Compound; System; Method; Remark; Result
single Ni_Mo defect on a site 0.7 Å under the stepped (321) surface of Mo; -; r2SCAN+rVV10 on rescaled rev-vdW-DF2 geometries; the same calculation in rev-vdW-DF2 missed its lab check on pure metals; "energy change on replacing one Mo with Ni (solid Mo and ferromagnetic solid Ni reservoirs) 0.17 eV; solute segregation energy (zero at the corresponding site 4.0 Å deep, negative where this site is more stable) -0.83 eV"
Sn_Si defect 4.9 Å beneath the Ni/Si-terminated (111) surface of NiSi; b < a < c setting; rev-vdW-DF2; this method missed its lab check on pure metals; impurity formation energy E_form for Sn in place of Si, relative to the elemental solids α-Sn and Si 1.21 eV
substitutional W at the Mo site 1.7 Å below the Si-terminated (101̄1) surface of hexagonal MoSi₂; -; BEEF-vdW on rescaled rev-vdW-DF2 geometries; the same calculation in rev-vdW-DF2 missed its lab check on pure metals; "substitution energy of W for Mo relative to bulk W and bulk Mo 0.50 eV; solute segregation energy (zero at the corresponding site 4.6 Å deep, negative where this site is more stable) 0.00 eV"